Calculations on TiRuCoAl (Pmmm) with GGA-PBEsol yield a ΔE$_{f}$ of -0.69 eV atom⁻¹.

With HSE, we obtain for Rh2Al2Sn (P-3m1) a DOS near E$_{F}$ (about ±0.2 eV) of 0.332 states/eV per atom, an isotropic shear modulus μ (Hill approximation) of 67.74 GPa, an isotropic Young's modulus in the Voigt–Reuss–Hill (VRH) scheme of 178.1 GPa, a C$_{11}$ of 264.5 GPa, a C$_{12}$ of 106.9 GPa and a C$_{13}$ of 108.7 GPa.

With GGA-PBEsol, we obtain for HgGa$_{2}$S$_{2}$Se$_{2}$ (P1, no. 1) a directional harmonic mean hole mass ⟨1/m$_{h}$*⟩⁻¹ of 0.302 mₑ, an isotropic shear modulus μ (Hill approximation) of 21.41 GPa, an isotropic Young's modulus in the Voigt–Reuss–Hill (VRH) scheme of 54.20 GPa, a Poisson's ratio (Hill) of 0.266 and a polycrystalline longitudinal sound velocity of 3.462 km/s.

With rVV10, we obtain for WVS2Se2 (P-3m1) (remark: without LO-TO splitting) a highest-frequency Γ mode without LO–TO splitting of 396 cm^-1.